Cd2STe in Pmn21, neutral Cu interstitial, 32-atom cell
functional: WC
computed energy gap between occupied and unoccupied states: 0.000 eV